Al(NMe2)3 adsorbed on bare Mo(110), coverage 0.89 per nm², intact by vdW-DF2 -> shortest Al(adsorbate)-Mo(surface) bond length 2.75 Å